## Ti4GeC2S (P-6m2)
DFT (r2SCAN) results
real part of the relative permittivity at 633 nm: 0.08
imaginary permittivity ε″ at 633 nm: 19